Compound, Space group, System, Method, Cell spin magnetic moment [Bohr magnetons], Maximum local spin moment [Bohr magnetons], Magnitude of the largest atomic orbital magnetic moment [Bohr magnetons]
triclinic P2S7, "P-1, No. 2", "substitutional Cl on the S site (site 3 of 7), on 1 of 28 sublattice sites", PBEsol+SOC, 1.009, 0.356, 0.001